{"formula": "tetragonal Co1 Ir2 Rh5", "sg": "I4/mmm", "xc": "r2SCAN", "states at the Fermi level [per eV per atom]": 1.01}
{"formula": "cubic Co6 Sr1 Y12", "sg": "Im-3", "xc": "r2SCAN", "states at the Fermi level [per eV per atom]": 0.59}
{"formula": "orthorhombic Fe2 In1 Sc6", "sg": "Immm", "xc": "r2SCAN", "states at the Fermi level [per eV per atom]": 0.82}
{"formula": "tetragonal Ca2 Ga1 Ge3 Rh4", "sg": "P-4m2", "xc": "r2SCAN", "states at the Fermi level [per eV per atom]": 0.43}
{"formula": "Fe2MnSi", "sg": "Fm-3m", "xc": "r2SCAN", "states at the Fermi level [per eV per atom]": 0.58}
{"formula": "cubic Ir1 Sc2 Zn1", "sg": "Fm-3m", "xc": "r2SCAN", "states at the Fermi level [per eV per atom]": 0.51}
{"formula": "SrAu8Al4", "sg": "I4/mmm", "xc": "r2SCAN", "states at the Fermi level [per eV per atom]": 0.33}
{"formula": "Ti5Al2C3", "sg": "R-3m", "xc": "r2SCAN", "states at the Fermi level [per eV per atom]": 0.31}
{"formula": "orthorhombic La1 Sn5", "sg": "Immm", "xc": "r2SCAN", "states at the Fermi level [per eV per atom]": 0.49}
{"formula": "rhombohedral Na1 Np3 Rb4 S8", "sg": "R-3m", "xc": "r2SCAN+rVV10", "states at the Fermi level [per eV per atom]": 0.25}
{"formula": "hexagonal Al1 Au1 C2 Mn4", "sg": "P-6m2", "xc": "r2SCAN", "states at the Fermi level [per eV per atom]": 0.16}
{"formula": "Sc6PdIn5", "sg": "Cmmm", "xc": "r2SCAN", "states at the Fermi level [per eV per atom]": 0.71}
{"formula": "rhombohedral Ba1 F6 Sc1", "sg": "R-3m", "xc": "r2SCAN", "states at the Fermi level [per eV per atom]": 0.58}
{"formula": "hexagonal Ga1 Mg14 Zn1", "sg": "P-6m2", "xc": "r2SCAN", "states at the Fermi level [per eV per atom]": 0.36}
{"formula": "monoclinic Cu1 Ir2 Rh1", "sg": "C2/m", "xc": "r2SCAN", "states at the Fermi level [per eV per atom]": 0.72}
{"formula": "cubic Ni1 Pt1 Sc1 Y1", "sg": "F-43m", "xc": "r2SCAN", "states at the Fermi level [per eV per atom]": 0.61}
{"formula": "tetragonal Hf3 In4", "sg": "P4/mbm", "xc": "r2SCAN", "states at the Fermi level [per eV per atom]": 0.70}
{"formula": "orthorhombic Au2 Te2 Y5", "sg": "Cmce", "xc": "r2SCAN+rVV10", "states at the Fermi level [per eV per atom]": 0.66}
{"formula": "orthorhombic Bi1 Sc5 Se4", "sg": "Immm", "xc": "r2SCAN", "states at the Fermi level [per eV per atom]": 0.58}
{"formula": "monoclinic Au1 Pd8 Te2", "sg": "C2/m", "xc": "r2SCAN", "states at the Fermi level [per eV per atom]": 0.47}
{"formula": "tetragonal Mg5 Pt3", "sg": "I4/mcm", "xc": "r2SCAN", "states at the Fermi level [per eV per atom]": 0.33}
{"formula": "YbFe2Al10", "sg": "Cmcm", "xc": "r2SCAN", "states at the Fermi level [per eV per atom]": 0.38}
{"formula": "orthorhombic Ca2 Ni3 Sn2", "sg": "Pmma", "xc": "r2SCAN", "states at the Fermi level [per eV per atom]": 0.56}
{"formula": "rhombohedral S2 Sn1 V1", "sg": "R-3m", "xc": "r2SCAN", "states at the Fermi level [per eV per atom]": 0.49}
{"formula": "orthorhombic Au2 Zn3", "sg": "Fdd2", "xc": "r2SCAN", "states at the Fermi level [per eV per atom]": 0.22}
{"formula": "rhombohedral Ca1 Ni2 Pt1", "sg": "R-3m", "xc": "r2SCAN", "states at the Fermi level [per eV per atom]": 0.58}
{"formula": "monoclinic As3 C3 Ti4 Zr2", "sg": "C2/c", "xc": "r2SCAN", "states at the Fermi level [per eV per atom]": 0.70}
{"formula": "Ta3MnB7", "sg": "Cmcm", "xc": "r2SCAN", "states at the Fermi level [per eV per atom]": 0.28}
{"formula": "monoclinic Cr1 N3 Ra1", "sg": "P21/m", "xc": "r2SCAN", "states at the Fermi level [per eV per atom]": 0.11}
{"formula": "LaPdAu", "sg": "P-62m", "xc": "r2SCAN", "states at the Fermi level [per eV per atom]": 0.46}
{"formula": "tetragonal In2 Se1 Sn1", "sg": "I-42d", "xc": "r2SCAN+rVV10", "states at the Fermi level [per eV per atom]": 0.002}
{"formula": "Mn2Pd5Sb", "sg": "Pbam", "xc": "r2SCAN", "states at the Fermi level [per eV per atom]": 0.40}